DFT results

* Cu2CdSiSe3Te in Cm, at 0.5 GPa: r2SCAN0 computed smallest direct gap 2.279 eV
* ordered Sn0.5Si0.5As in I-42d: mBEEF formation energy 0.1 eV per atom
* KBe4As3 in P4/mmm: HSE06 computed smallest direct gap 1.545 eV
* PbGeSeO6 in P312: AM05 volume 13 Å³ per atom
* In3Ga3AsP5 in Pm: r2SCAN+D3(BJ) formation energy -0.3 eV per atom
* Mo4CrSi3 in I4/mcm, +1% biaxial strain in the (100) plane, other dimensions held: r2SCAN mean distance to the nearest neighbour 2.500 Å, shortest distance from Cr to its first shell of neighbours 2.410 Å, longest distance from Cr to its first shell of neighbours 2.478 Å
* LaBiS in P4/nmm, -0.8% biaxial strain in the (001) plane: PET-OMat-S (machine-learned potential) energy relative to the unstrained cell 2.048 meV/atom, mean in-plane stress, positive in tension -1.463 GPa
* niobium pentachloride (NbCl5) in P6_3/mmc: HSE06+D3 (remark: doubtful: two programs disagree under rev-vdW-DF2) lattice constant a 7.468 Å, lattice constant c 8.082 Å
* VPd2Ge in I4/mmm: PBEsol+DMFT (remark: not the ground state) largest lasting moment of a d shell in the paramagnet 1.632 μB, largest instantaneous moment of a d shell 2.366 μB, mass enhancement of the quasiparticles 3.165
* ZrRhPdCu in Pmmm: r2SCAN lattice constant a 3.674 Å, lattice constant b 3.934 Å, lattice constant c 4.177 Å, density 10.01 g/cm³, mean distance to the nearest neighbour 2.692 Å
* Rh2O3(II)-type Fe2O3 in Pbcn: BEEF-vdW density of states within about 0.4 eV of the Fermi level 1.260 states/eV per atom, spin polarisation near the Fermi level -22.34 %, largest spin moment on one atom 3.463 μB [lab value: Fe2O3 (α, R-3c): ordered moment = 4.9 μB (for Fe)]
* LuMn2B6 in Immm: r2SCAN formation energy -0.5 eV per atom